{"formula": "hexagonal La2O3", "sg": "P-3m1", "case": "Si on La's site next to a vacancy of O, charge +2, spin 1/2, on the O site with 6 La at a mean 2.73 Å, about Cs symmetry", "xc": "DD-PBE0 on HSE06 geometries", "total spin-up minus spin-down population of the La atoms [electrons]": 0.71, "total spin-up minus spin-down population of the O atoms [electrons]": 0.29, "total spin-up minus spin-down population of the Si atoms [electrons]": 0.00}